ScTaO4 (space group P21) by PBE0 -> computed min. direct gap 5.435 eV
SrNi2Ge2 (space group No. 139), uniaxial strain ∥ [001]: +2% by PBE -> density of states N(E) averaged over approximately E_F ± 0.2 eV 0.640 states/eV per atom, strain energy E_s 1.336 meV atom⁻¹, uniaxial stress σ (positive in tension) 1.137 GPa
zirconium digermanide (space group No. 63), uniaxial strain ∥ [100]: +2.4% by PBEsol -> maximum distance from Zr to its first-shell neighbors 3.115 Å, ⟨ε_⊥⟩ -0.677 %
ordered Sn0.5Si0.5O2 (space group No. 65), +2.4% equibiaxial strain in (001) by LDA (remark: without LO-TO splitting) -> highest phonon wavenumber at q = 0 (without LO–TO splitting) 798 cm^-1